Crystal; Symmetry; System; Theory; Result
Ca2YPt3; Cmmm; -; r2SCAN; "Y 4d orbital occupancy per atom 2.1; centroid of the occupied Y 4d PDOS (EF = 0) -3.19 eV; Pt 5d orbital occupancy per atom 9.3; centroid of the occupied Pt 5d PDOS (EF = 0) -3.04 eV"
Hf2TiZn5; I4/mmm; -; r2SCAN; "unsigned quadrupole coupling constant (QCC) of Ti 18.7 MHz; highest nuclear quadrupole resonance frequency of titanium 4.00 MHz"
HfZrMnSi2; C2/m; -; r2SCAN; modulus of the Mn atomic spin moment with SO coupling 2.75 μ_B
rruffite (Ca2Cu(AsO4)2·2H2O); -; -; r2SCAN+U; "depth of the other spin channel's band edge below the valence band maximum 0.01 eV; opposite-spin conduction band edge above the CBM 1.74 eV"
Nb5Cr4Fe; P4/mmm; -; r2SCAN; "bare conduction-electron plasma energy Ep 5.13 eV; minimum principal-axis bare plasma energy ħω_p,min 4.18 eV; lowest volume plasmon energy Ep 11.14 eV; solar absorptance of an opaque sample 38 %; daylight transmittance of a 10 nm film 12 %; hyperbolic spectral bandwidth Δ(ħω) 0.00 eV"
Ta3SbS8; P63mc; -; r2SCAN; "avg. Bader charge (Ta) 2.08 e; avg. Bader charge (Sb) 1.38 e; avg. Bader charge (S) -0.95 e"
K3Ca2NpO6; C2/m; -; r2SCAN; "modulus of the Np atomic spin moment with SO coupling 1.70 μ_B; total spin magnetic moment with spin-orbit coupling 1.88 μB per formula unit"
Sr3Ga2SbO9; P-3m1; -; r2SCAN; N(EF) with SOC 0.22 per eV per atom
ScCoCuSi2; I-4m2; -; r2SCAN; "Si 3p orbital occupancy per atom 3.3; centroid of the occupied Si 3p PDOS (EF = 0) -3.96 eV"
La6Sb5S; C2/m; -; r2SCAN+rVV10; bulk modulus B0 60 GPa
SrMg5Sb4; P-3m1; 121Sb Mössbauer spectroscopy; r2SCAN+rVV10; mean IS (vs. InSb) 1.43 mm/s
Nb2Te6I; P21/c; -; r2SCAN+rVV10; "effective hole mass for density of states calculations 3.3 m0; effective density of states at the valence band edge at 300 K 1.5e+20 per cm³; energy separation ΔE to the next valence band 0.00 eV"
Ti4Cu3Au; P4mm; -; r2SCAN; V/N 15 Å3/atom
SrZn4Sn3; P4/mmm; -; r2SCAN; "Zn 3d orbital occupancy per atom 10; centroid of the occupied Zn 3d PDOS (EF = 0) -7.74 eV; Sn 5s orbital occupancy per atom 1.7; centroid of the occupied Sn 5s PDOS (EF = 0) -7.80 eV; Sn 5p orbital occupancy per atom 3.8; centroid of the occupied Sn 5p PDOS (EF = 0) -2.95 eV"
Ca3Mg2Cu2P4; P-3m1; -; r2SCAN; "in-plane (ab) hole effective mass 0.21 m0; hole effective mass along c 26 m0"
La2RuAuC; P4/mmm; -; r2SCAN; "ε′(633 nm) -4.7; ε″(633 nm) 18"
As2TeSe2; C2/m; -; r2SCAN+rVV10; "As 4s orbital occupancy per atom 1.9; occupied As 4s band centre relative to the VBM -10.39 eV; As 4p orbital occupancy per atom 2.9; Te 5s orbital occupancy per atom 1.9; occupied Te 5s band centre relative to the VBM -10.96 eV; Te 5p orbital occupancy per atom 4.0"
BaYFeO4; Pnma; -; r2SCAN+U; formation enthalpy -3.0 eV per atom
HoZnIn; P63/mmc; -; r2SCAN; "Ho 5d orbital occupancy per atom 2.3; centroid of the occupied Ho 5d PDOS (EF = 0) -2.03 eV; Zn 3d orbital occupancy per atom 9.9; centroid of the occupied Zn 3d PDOS (EF = 0) -7.44 eV; In 5s orbital occupancy per atom 1.2; centroid of the occupied In 5s PDOS (EF = 0) -6.07 eV"
C4H4F3LiO6S; P21/c; -; r2SCAN+rVV10; "hull distance 248 meV per atom; cohesive energy 4.58 eV per atom; mass density 1.99 g cm⁻³"
TaCo2B; P21/c; -; r2SCAN; "modulus of rigidity 166 GPa; elastic modulus 413 GPa; Poisson ratio (ν) 0.24; mass density 12 g cm⁻³; B 266 GPa; universal anisotropy index A^U 0.15"
K2TcBrCl5; I4mm; -; r2SCAN+rVV10 shifted to the HSE06 gap; "n∞ 1.93; high-frequency dielectric constant 3.72; refractive index at a wavelength of 589 nm 2.02; zero-frequency electronic birefringence Δn(0) 0.048; birefringence at 589 nm 0.067; Abbe number (νd) 13"
ThOBr; R-3m; -; r2SCAN+rVV10; "Th-site Vzz 18.5 ×10²¹ V/m²; EFG asymmetry parameter η at the Th site 0.00; unsigned quadrupole coupling constant (QCC) of Th 1392 MHz; highest nuclear quadrupole resonance frequency of thorium 417 MHz; O-site Vzz 0.87 ×10²¹ V/m²; EFG asymmetry parameter η at the O site 0.00"
TaRuP; Pnma; -; r2SCAN; "interband contribution to ε2 at 3 eV 21; interband contribution to ε2 at 5 eV 11"